| compound | space group | functional | average distance between As and its 7 nearest neighbours [Å] | average distance between P and its 7 nearest neighbours [Å] |
|---|---|---|---|---|
| Li4Zn4AsP3 | Cm | hybrid DFT (HSE06) | 2.555 | 2.502 |